First-principles data

## bare α-Al2O3(0001), band of the Al-F stretch of F bonded to Al (one mode per cell) at the reacting site after the step MoF6 → MoF5* + F*, 1.4 nm² cell
r2SCAN+rVV10 results
remark: such values missed their lab check in r2SCAN+rVV10; the product may have lower forms
vibrational frequency in the harmonic approximation: 832 cm⁻¹

## ordered Hf0.5Zr0.5O2 [No. 7], (Sc_{Hf}–N_{O}) defect complex, polar orthorhombic phase, Hf and Zr in alternate (001) planes, charge +3, at a 3-fold site of O, C1 symmetry, local vibrational mode: the 2nd highest of 2, an asymmetric O-N-O stretch
RPBE at r2SCAN's lattice results
remark: its lab check passed, but had no case like this
vibrational frequency in the harmonic approximation: 890 cm⁻¹

## H2S/zb-ZnS(110) (one molecule per top-layer Zn, 1/3 dissociated into SH and H), band of the symmetric Hf-Cl stretch of Cl bonded to Hf (mixed with the Zn-S stretch of SH bonded to Hf and Zn; one mode per cell) at the reacting site after the step S-H* + HfCl4 → S-HfCl3* + HCl, 1.2 nm² cell
rev-vdW-DF2 results
remark: the product may have lower forms
vibrational frequency in the harmonic approximation: 357 cm⁻¹

## Ge(100)-(2×1), with one H on each dimer atom, band of the N-C stretch of CH2 bonded to C and N (mixed with the N-C stretch of CH3 bonded to N; the lower in wavenumber of 2 such; one mode per cell) at the reacting site after the step Ge-H* + Hf(NEtMe)4 → Ge-Hf(NEtMe)3* + HNEtMe, 1.3 nm² cell
rev-vdW-DF2 results
remark: the product may have lower forms
vibrational frequency in the harmonic approximation: 1147 cm⁻¹

## B4 zinc oxide, (v_{Zn}–N_{O}) defect complex, charge -2, Cs symmetry, local vibrational mode: the 2nd highest of 3, mainly a stretch of Zn-N
r2SCAN results
remark: its lab check passed, but had no case like this
vibrational frequency in the harmonic approximation: 646 cm⁻¹
ν̃_harm (¹⁴N → ¹⁵N at the defect's N): 628 cm⁻¹

## α-cristobalite SiO2(101) slab bearing 4.9 single silanols (≡Si-OH) per square nanometer of surface, band of the Si-O stretch of OH bonded to Si (mixed with the motion of the slab's own bonds; one mode per cell) at the reacting site after the step O-Hf(OMe)3* + H2S → O-Hf(OMe)2(SH)* + MeOH (earlier: Hf(OMe)4 monomer binds at O-H and loses OMe as MeOH), 1.6 nm² cell
PBEsol results
remark: such values missed their lab check in r2SCAN+rVV10; the product may have lower forms
vibrational frequency in the harmonic approximation: 924 cm⁻¹

## a-Si3N4 surface (4.3 NH2 nm⁻², 4.3 NH nm⁻²), band of the antisymmetric N-H stretch of NH2 bonded to Si (the lower in wavenumber of 2 such; one mode per cell) at the reacting site before the step N-H* + Hf(NMe2)4 → N-Hf(NMe2)3* + HNMe2, 1.2 nm² cell
PBEsol results
remark: such values missed their lab check in r2SCAN+rVV10; one small patch, and a learned potential made the glass
vibrational frequency in the harmonic approximation: 3495 cm⁻¹

## fluorite calcium fluoride, (O_{F}–O_{F}) defect complex, charge 0, D2h symmetry, local vibrational mode: the highest of 3, mainly a stretch of O-O
PBEsol at r2SCAN's lattice results
vibrational frequency in the harmonic approximation: 818 cm⁻¹

## hydroxylated monoclinic ZrO2(001), with 7.5 bridging OH per nm², band of the bend of OH bonded to Hf and two Zr (mixed with the bend of OH bonded to two Zr; the higher in wavenumber of 2 such; one mode per cell) at the reacting site after the step O-H* + HfCl4 → O-HfCl3* + HCl, 1.1 nm² cell
r2SCAN+rVV10 results
remark: such values missed their lab check in r2SCAN+rVV10; the product may have lower forms
vibrational frequency in the harmonic approximation: 768 cm⁻¹

## clean Si(111)(2×2) with adatoms, band of the bend of SiH bonded to two Cl and Si (the higher in wavenumber of 2 such; one mode per cell) at the reacting site after the step SiH2Cl2(g) → SiHCl2* + H* (at an adatom and the nearest rest atom (bare Si and bare Si)), 1.5 nm² cell
PBEsol results
remark: the product may have lower forms
vibrational frequency in the harmonic approximation: 729 cm⁻¹

## Ru(0001) (clean), band of the C-O stretch of CO bonded to Ru (mixed with the C-O stretch of CO bonded to W; 2 modes per cell) at the reacting site after the step W(CO)5* → W(CO)4* + CO* (earlier: W(CO)6 dissociates at its bond to CO), 1.0 nm² cell
PBEsol results
remark: such values missed their lab check in r2SCAN+rVV10; the product may have lower forms
intensity-weighted mean harmonic frequency: 1983 cm⁻¹

## hydroxylated (-111) surface of monoclinic HfO2 with 2.3 terminal OH/nm² and 2.3 bridging OH/nm², band of the O-H stretch of OH bonded to two Hf (one mode per cell) at the reacting site before the step O-MoF5* + H2O → O-MoF4(OH)* + HF (earlier: MoF6 binds at O-H and loses F as HF), 1.3 nm² cell
rev-vdW-DF2 results
remark: such values missed their lab check in r2SCAN+rVV10; other bonds also changed, which the equation doesn't show
vibrational frequency in the harmonic approximation: 3705 cm⁻¹

## rock-salt magnesium oxide, (H_{i}–Sc_{Mg}) defect complex, charge 0, C3v symmetry, local vibrational mode: the highest of 2
r2SCAN results
vibrational frequency in the harmonic approximation: 1956 cm⁻¹
ω_harm (defect H → D): 1399 cm⁻¹

## TiN(111), with a full layer of O in the places of the next N, and H on one O in three, band of the symmetric Ti-O stretch of OH bonded to three Ti (mixed with the symmetric Ti-O stretch of O bonded to three Ti; the lower in wavenumber of 2 such; one mode per cell), 0.9 nm² cell
PBEsol results
remark: such values missed their lab check in r2SCAN+rVV10; an idealized termination
vibrational frequency in the harmonic approximation: 446 cm⁻¹

## 4H-silicon carbide [No. 186], (O_{i}–Sc_{Si}) defect complex, 4H polytype, charge +1, C1 but nearly Cs symmetry, local vibrational mode: the 2nd highest of 2, mostly of atoms other than the defect's O
RPBE at r2SCAN's lattice results
remark: the ground state's spin is unsure; may lie within the host's longitudinal optical band
vibrational frequency in the harmonic approximation: 952 cm⁻¹

## hydroxylated hexagonal La2O3(0001) at a coverage of 10.0 OH per nm², loss peak (mostly the O-H stretch of OH bonded to three La) in the infrared difference spectrum (after less before, reacting groups only, field normal to the surface, 20 cm-1 line width) of the step O-H* + MoO2Cl2 → O-MoO2Cl* + HCl, 1.2 nm² cell
r2SCAN+rVV10 results
remark: such values missed their lab check in r2SCAN+rVV10; one of several forms of this termination; the product may have lower forms
vibrational frequency in the harmonic approximation: 3819 cm⁻¹

## cubic yttrium oxide, (N_{O}–Hf_{Y}) defect complex, charge 0, C1 symmetry, local vibrational mode: the only one
HSE06 at r2SCAN's lattice results
remark: its lab check passed, but had no case like this
vibrational frequency in the harmonic approximation: 709 cm⁻¹

## bare Mo(110), band of the bend of SiH bonded to three Mo (the lower in wavenumber of 2 such; one mode per cell) at the reacting site before the step Cl* + SiH3* → SiH3Cl (earlier: SiH3Cl dissociates at its bond to Cl), 1.1 nm² cell
r2SCAN+rVV10 results
remark: such values missed their lab check in r2SCAN+rVV10
vibrational frequency in the harmonic approximation: 492 cm⁻¹

## zinc-blende Si0.5Ge0.5, (F_{i}–Sn_{Ge}) defect complex, an ordered alloy, charge -1, C3v symmetry, local vibrational mode: the highest of 3, mainly a stretch of Si-F
PBEsol at r2SCAN's lattice results
remark: may depend on the cell's size and k-points
vibrational frequency in the harmonic approximation: 417 cm⁻¹

## molybdenite (molybdenum disulfide) [No. 194], (O_{S}–N_{S}) defect complex, 2H polytype, at the measured lattice, charge -1, C3v symmetry, local vibrational mode: the 3rd highest of 3, shared by the defect's N and O
HSE06 results
vibrational frequency in the harmonic approximation: 548 cm⁻¹

## BN [F-43m], interstitial B, charge +1, D2d symmetry, local vibrational mode: the highest of 2, mainly a stretch of B-B
r2SCAN results
vibrational frequency in the harmonic approximation: 1734 cm⁻¹
harmonic LVM frequency for ¹⁰B instead of ¹¹B at the defect B site: 1775 cm⁻¹
harmonic wavenumber (¹⁰B in place of ¹¹B at a B 1.42 Å from the defect's B): 1775 cm-1

## wurtzite gallium nitride [No. 186], Al_{Ga}, charge 0, C3v symmetry, local vibrational mode: the highest of 2, 2-fold degenerate, in a phonon gap
HSE06 at r2SCAN's lattice results
remark: its lab check passed, but had no case like this
vibrational frequency in the harmonic approximation: 396 cm⁻¹

## 2H-tungsten diselenide [No. 194], (H_{i}–v_{W}) defect complex, 2H polytype, at the measured lattice, charge -2, Cs but nearly C2v symmetry, local vibrational mode: the 2nd highest of 3, an asymmetric W-H-W stretch
HSE06 results
vibrational frequency in the harmonic approximation: 1168 cm⁻¹

## AlN(10-10), with one OH on each top Al and one H on each top N, gain peak (mostly the O-H stretch of weakly hydrogen-bonded OH bonded to Al) in the infrared difference spectrum (after less before, reacting groups only, field normal to the surface, 20 cm-1 line width) of the step O-H* + Hf(NMe2)4 → O-Hf(NMe2)3* + HNMe2, 0.9 nm² cell
r2SCAN+rVV10 results
remark: noisy force constants; the product may have lower forms
vibrational frequency in the harmonic approximation: 3802 cm⁻¹